diamond cubic Si, V_Si–O_i pair, charge -1, spin 1/2, about C2v symmetry, nucleus: Si with 4 Si at 2.35 to 2.36 Å, 3.94 Å from the atom with the most spin, mean of 4 alike by PBEsol on HSE06 geometries (remark: the isotropic part lacks core polarization) → isotropic ²⁹Si hyperfine coupling a -13.6 MHz, axial ²⁹Si hyperfine coupling b (A∥ = a + 2b) -1.82 MHz